crystal	space group	system	functional	density of states within about 0.4 eV of the Fermi level [states/eV per atom]
nickel monosilicide	Pmmn	Mo replacing Ni (Mo_Ni), site fraction 1/16	PBEsol	0.262